gas-phase ion-pair formation e⁻ + TiPhCl3 → TiPhCl2⁺ (rearranged) + Cl⁻ + e⁻ by PBE0-D3(BJ)//ωB97X-D3(BJ) (remark: not checked against measurements) → 0 K thermochemical limit for the reaction 8.11 eV
the gas-phase dissociative ionization e⁻ + GaH2 → GaH⁺ + H + 2 e⁻ by PBE0-D3(BJ)//ωB97X-D3(BJ) (remark: not checked against measurements) → 0 K thermochemical limit for the reaction 10.03 eV
the gas-phase ion-pair formation e⁻ + W(CO)2(NO) → W(CO)2⁺ + NO⁻ + e⁻ by B2GP-PLYP-D3(BJ)//ωB97X-D3(BJ) (remark: not checked against measurements; spin-contaminated; a ground state's spin is unsure) → 0 K thermochemical limit for the reaction 10.90 eV
the gas-phase dissociative ionization e⁻ + Ru(allyl)Br(CO) → RuBr(CO) + allyl⁺ + 2 e⁻ by r²SCAN-D4//ωB97X-D3(BJ) (remark: not checked against measurements; a ground state's spin is unsure) → 0 K thermochemical limit for the reaction 11.65 eV
the gas-phase dissociative electron attachment e⁻ + YCl2Br → YClBr + Cl⁻ by CCSD(T)//ωB97X-D3(BJ) (remark: not checked against measurements) → 0 K thermochemical limit for the reaction 1.78 eV
the gas-phase dissociative electron attachment e⁻ + Cu(CNMe) → Cu⁻ + CNMe, CNMe: methyl isocyanide by CCSD(T)//ωB97X-D3(BJ) (remark: not checked against measurements) → 0 K thermochemical limit for the reaction -0.39 eV
dissociative attachment process e + OsOF<sub>4</sub> → O + OsF<sub>4</sub>⁻ in the gas phase by ωB97M-V//ωB97X-D3(BJ) (remark: not checked against measurements) → 0 K thermochemical limit for the reaction 0.48 eV
the gas-phase dissociative electron attachment e⁻ + CrOF2 → CrF2 + O⁻ by r²SCAN-D4//ωB97X-D3(BJ) (remark: not checked against measurements) → 0 K thermochemical limit for the reaction 3.91 eV